formula; method; remark; d(Ti–C) at the transition state for the bond being cleaved [angstrom]; transition-state imaginary-mode wavenumber with immobile slab atoms, sign dropped [1/cm]; net Bader charge on the adsorbate in the activated complex [e]; zero-point energy correction to the forward activation energy [eV]
reaction TiCpCl3* → TiCl3* + (Cp)* on Si/Ti-terminated C54-TiSi2(131) (axes a < b < c); rev-vdW-DF2; "it probably has a faster way to split; DFT didn't follow the whole path"; 3.60; 46; -0.95; -0.09